First-principles data

## reaction Mo((CH3)3CN)(NH2)* → Mo((CH3)3CN)(NH)* + H* on Mo/N-terminated β-Mo2N(001)
harmonic transition-state theory on RPBE//rev-vdW-DF2 results
remark: the program warned about an electronic state
log10 of the forward rate constant in s⁻¹ at 200 °C: 2.6
log10 of the forward rate constant in s⁻¹ at 300 °C: 4.4
log10 of the forward rate constant in s⁻¹ at 400 °C: 5.7
log10 of the reverse rate constant in s⁻¹ at 300 °C, per site at unit coverages: 2.8

## isolated neutral Ta–Re diatomic system, lowest electronic state found, relative to the separate atoms
scalar-relativistic ωB97M-V results
remark: not checked against measurements; lacks spin-orbit coupling, which matters here
pair potential V(r) at r = 1.8 Å: -0.358 eV
pair potential V(r) at r = 2 Å: -1.982 eV

## F substituting for one Si atom 4.2 Å beneath the Ru/Si-terminated (110) surface of CsCl-type RuSi
rev-vdW-DF2 results
F height above the topmost atoms of the clean surface: -4.26 Å
off-site relaxation distance of fluorine: 0.05 Å
F–Ru nearest-neighbour distance: 2.59 Å
F–Si nearest-neighbour distance: 2.85 Å
F Bader charge: -0.73 e
maximum host-atom displacement Δr_max: 0.13 Å

## Cu2O(100) with 5.6 bridging OH/nm² (model of native copper oxide), H2 adsorbed, 1.43 nm² cell
HSE06-D3(BJ)//r2SCAN+rVV10 results
remark: not checked against measurements
E_ads of the molecule (negative = bound): -0.10 eV